Computed values

LAK on r2SCAN geometries gives an O atom (bonded to 1 In, 1 Ga and 1 Zn; 2.78 Å from the defect) at interstitial H (charge -1; as H on metal; nearest metals Zn at 1.7 Å, In at 1.8 Å, Zn at 2.9 Å, In at 3.2 Å and Ga at 3.3 Å) in low-density a-InGaZnO₄ (ρ = 4.75 g/cm³) (remark: such values missed their lab check; a learned potential made the glass; usually not the lowest form at this charge) an electric quadrupole coupling constant C_Q of the O-17 nucleus of 4.55 MHz. HSE06 on r2SCAN geometries predicts that an O atom (bonded to 3 In and 1 Ga; 3.29 Å from the defect) at an O vacancy holding two H (charge +2; as one H on metal and a hydroxyl; the missing O was bonded to 2 In and 2 Zn; nearest metals In at 2.0 Å, Zn at 2.2 Å, In at 2.4 Å, Zn at 2.7 Å and Zn at 3.1 Å) in amorphous In-Ga-Zn oxide (In:Ga:Zn = 3:1:1) (remark: such values missed their lab check; a learned potential made the glass) has an electric quadrupole coupling constant C_Q of the O-17 nucleus of -1.47 MHz.